First-principles data

## alpha-cristobalite-like carbon dioxide (P4_12_12)
HSE06@PBE results
theoretical band gap Eg: 9.07 eV